DFT results

HSE06 hybrid DFT predicts that Mn5Si3O12 (space group I41/a) has a calculated minimum direct band gap of 2.79 eV.
r²SCAN+rVV10 gives Ba2MgZrSe5 (space group Cmc21) a shortest Mg–Se bond length of 2.48 angstrom, a shortest Zr–Se bond length of 2.61 angstrom and a shortest Ba–Se bond length of 3.17 angstrom.
r2SCAN meta-GGA gives monoclinic Ba2Pd6CuSi (space group C2/m) an elastic tensor component C46 of -8.2 GPa.
r2SCAN meta-GGA gives rhombohedral NH4MnAs3S6 (space group R3) a maximum integrated spin magnetization within an atomic sphere of 4.31 μ_B.
r2SCAN meta-GGA gives In3O3N (space group Ima2) an interband contribution to ε2 at 3 eV of 1.7 and an interband contribution to ε2 at 5 eV of 2.9.
r2SCAN meta-GGA gives tetragonal CaPd4Ag2 (space group I4/mmm) an ε′(633 nm) of -0.86 and an ε2 at 633 nm of 14.
r2SCAN meta-GGA predicts that tetragonal KRa4F10 (space group I4/m) has a net μ_spin (SOC) of 0.67 μB per formula unit.
r2SCAN meta-GGA predicts that Bi2CuMnS5 (space group Cmc21) has a plasma energy of 0.86 eV, an rms Fermi velocity ⟨v_F²⟩^(1/2) of 1.55 ×10⁵ m/s, a product of electrical resistivity ρ and carrier mean free path λ of 109 ×10⁻¹⁶ Ω m², a lowest plasma frequency ωp of 0.45 eV, a maximum plasma frequency of 1.01 eV and an electrical resistivity times electron mean free path (ρ·λ) for transport along the best axis of 78.5 ×10⁻¹⁶ Ω m².
r2SCAN meta-GGA predicts that hexagonal CaY2Zn6 (space group P6/mmm) has a volume of 20.2 Å^3/atom.
r2SCAN meta-GGA gives orthorhombic Ni5Rh6Ir (space group Cmmm) a saturation magnetization of 0.62 T and a Fermi-level spin polarization of -23 %.
r2SCAN meta-GGA gives orthorhombic YbNiGa (space group Pnma) an interband contribution to ε2 at 3 eV of 10 and an interband contribution to ε2 at 5 eV of 5.0.
r2SCAN meta-GGA gives triclinic Rb4H4Te2O10·10H2O (space group P-1) a formation enthalpy of -1.21 eV per atom.
r2SCAN meta-GGA gives tetragonal CsCo2As2 (space group I4/mmm) a ρ × λ (worst axis) of 176 ×10⁻¹⁶ Ω m².
r2SCAN meta-GGA predicts that Rh2InSi (space group P4/mmm) has a Si 3p orbital occupancy per atom of 2.6 and an occupied Si 3p band centre relative to EF of -5.37 eV.
r2SCAN meta-GGA gives tetragonal Cu3Ga (space group I4/mmm) an interband contribution to ε2 at 3 eV of 10 and an interband contribution to ε2 at 5 eV of 8.0.
r2SCAN meta-GGA predicts that CaMg6Cu6 (space group Immm) has a plasma energy of 5.72 eV, an rms Fermi velocity ⟨v_F²⟩^(1/2) of 7.16 ×10⁵ m/s, a product of electrical resistivity ρ and carrier mean free path λ of 11.6 ×10⁻¹⁶ Ω m², a lowest plasma frequency ωp of 5.59 eV, a maximum plasma frequency of 5.87 eV and an electrical resistivity times electron mean free path (ρ·λ) for transport along the best axis of 11.1 ×10⁻¹⁶ Ω m².